With r²SCAN, we obtain for Ge1 La6 Sn1 in P4/mmm, No. 123 a formation energy of -0.5 eV/atom.
With r2SCAN+rVV10, we obtain for Er3 Ho1 S8 Tl4 in R-3m, No. 166 a formation energy of -1.7 eV/atom.
With r²SCAN, we obtain for Pd3 Si4 Zr2 in Cmce, No. 64 a formation energy of -0.8 eV/atom.
With r²SCAN, we obtain for gadolinium oxycyanamide (Gd<sub>2</sub>O<sub>2</sub>(CN<sub>2</sub>)) in P6<sub>3</sub>/mmc, No. 194 a formation energy of -2.3 eV/atom.
Calculations on As1 Bi4 La5 in I4/mmm, No. 139 with r2SCAN+rVV10 yield a formation energy of -1.4 eV/atom.
With r2SCAN+rVV10, we obtain for Ba2 Pa1 Rb3 S6 in C2/m, No. 12 a formation energy of -2.0 eV/atom.
Calculations on caesium heptafluoroxenate (CsXeF<sub>7</sub>) in P2<sub>1</sub>3, No. 198 with r²SCAN yield a formation energy of -1.3 eV/atom.
With r²SCAN, we obtain for Ba6 Ca1 Sr10 in P-31m, No. 162 a formation energy of 0.1 eV/atom.
Calculations on Co1 Cr1 S3 in P2<sub>1</sub>/m, No. 11 with r²SCAN yield a formation energy of -0.7 eV/atom.
With r2SCAN+U, we obtain for Cl5 Cs2 O1 U1 in I4mm, No. 107 a formation energy of -2.4 eV/atom.
Calculations on FrHS2O6F2 in C2/c with r²SCAN yield a formation energy of -1.7 eV/atom.
With r2SCAN+rVV10, we obtain for Ac1 Br6 Sr1 Tl1 in P-31c, No. 163 a formation energy of -2.0 eV/atom.